Formula; Symmetry; measured; Functional; Remark; Formation energy per atom [eV atom⁻¹]
CoSi; Fm-3m; CoSi (P213): formation enthalpy -100.8 kJ/mol, or -0.5224 eV/atom (298 K); WC; doubtful: it includes the strain energy of another functional's geometry; 0.04